| crystal | space group | system | theory | remark | quadrupole coupling eQVzz/h of ²⁷Al [MHz] | field-gradient asymmetry η | net spin on the atom (in its Voronoi cell) [electrons] | net s spin on the atom (in its PAW sphere) [electrons] | net p spin on the atom (in its PAW sphere) [electrons] | net d spin on the atom (in its PAW sphere) [electrons] |
|---|---|---|---|---|---|---|---|---|---|---|
| wurtzite AlN | P63mc | C on N's site next to Ge on Al's site, charge -1, spin 1/2, about Cs symmetry, nucleus: Al with 4 N at 1.85 to 1.91 Å, 3.16 Å from the atom with the most spin, mean of 2 alike | DFT-HSE06 | this charge is never the stable one | -2.85 | 0.83 | 0.009 | 0.001 | 0.002 | 0.002 |